Computed values

[PBEsol] orthorhombic LiTaO3 (space group Cmcm, orthorhombic): relative energy E_rel (reference: R3c structure) = 190.6 meV atom⁻¹, arithmetic mean of the Voigt and Reuss shear moduli = 19.03 GPa, Hill-averaged Young's modulus = 52.55 GPa; vs observed: LiTaO3 (R3c): Young's modulus 200 GPa (approximate value); LiTaO3 (trigonal, R3c): shear modulus 92.02 GPa (298 K, Hill average of measured adiabatic single-crystal elastic constants)